According to transition-state theory on optB88-vdW//r2SCAN+rVV10, the reaction [C3H4F3S]* + Ru(EtCp)2 → EtCp* + [C3H4F3S]Ru(EtCp) (Ru(EtCp)2 = bis(ethylcyclopentadienyl)ruthenium) at a full inhibitor layer of CF3C2H4SH (bound by CF3C2H4SH → C3H4SF3* + ½ H2; 5.7 per nm²) on bare Ru(0001) (1.57 nm² cell, gas at 10 Pa) (remark: not checked against measurements; an inhibitor lifts off the surface, over an unknown barrier; from a constrained structure, not a true saddle; includes a rearrangement of the surface; its electronic state is in doubt; the final products' energy is unknown; the top may be a constrained point on the way into the layer; with estimated vibrations) has a log10 of the net rate per site in s⁻¹, ignoring competing reactions (150 °C) of -78.0, a log10 of the net rate per site in s⁻¹, ignoring competing reactions (250 °C) of -63.4 and a log10 of the net rate per site in s⁻¹, ignoring competing reactions (350 °C) of -53.5.